compound & system & functional & remark & average interatomic distance in the bonds that stretch [Å] & Cartesian harmonic force constant k coupling the two atoms along their bond [eV/Å²] & contribution of the assigned motion to the band [%] \\
\hline
amorphous SiO2 surface carrying 4.1 × 10¹⁴ OH/cm² & band of the Hf-N stretch of N bonded to two C and Hf (mixed with the skeletal bend at N bonded to two C and Hf; rock of CH3 bonded to N; the 3rd highest in wavenumber of 3 such; one mode per cell) at the reacting site after the step O-H* + Hf(NEtMe)4 → O-Hf(NEtMe)3* + HNEtMe, 1.5 nm² per periodic cell & r2SCAN+rVV10 & one small patch, and a learned potential made the glass; the product may have lower forms & 2.100 & 13.0 & 28 \\